Computed values

According to r2SCAN+rVV10, a surface O atom (bonded to Hf, and to Hf of the adsorbate; accepting an H bond from O; level with the adsorbate-free surface's top heavy atom) beside the adsorbed product of the step O-Hf(NMe2)3* + H2O → O-Hf(NMe2)2(OH)* + HNMe2 (earlier: Hf(NMe2)4 binds at O-H and loses NMe2 as HNMe2) on surface-hydroxylated m-HfO<sub>2</sub>(-111) (2.3 OH_t and 2.3 OH_br per nm²) (coverage 0.76 × 10¹⁴ cm⁻²) (remark: the product may have lower forms) has an O-Hf bond distance of 2.04 angstrom, an interatomic distance of the O-Hf bond (substrate to adsorbate) of 1.93 angstrom and a H···acceptor distance of the hydrogen bond accepted from O of 1.90 angstrom.